Compound & Space group & Case & Theory & Remark & Result \\
\hline
C11b tungsten disilicide & - & - & BLYP & - & electronic density of states near the Fermi level (within about 0.2 eV) 0.081 states/eV per atom \\
scheelite-type hafnium germanate & - & neutral point defect $\mathrm{O_{i}}$, calculated in a cell of 24 atoms & HSE06@PBE & - & theoretical largest energy gap near the Fermi level 5.868 eV; theoretical energy gap between occupied and unoccupied states 5.868 eV \\
TaWMo2Se8 & Pmm2 & neutral W-on-Mo antisite (site 2 of 2), 24-atom cell, from the pure elements & PET-OMat-S (machine-learned potential) & doubtful: it includes the strain energy of another functional's geometry & formation energy E$_f$ 0.4 eV \\
ordered Hf$_{0.25}$Zr$_{0.75}$O$_2$ & P1, triclinic & - & SevenNet-0 (machine-learned potential) & - & cell volume per atom 12 Å^3/atom \\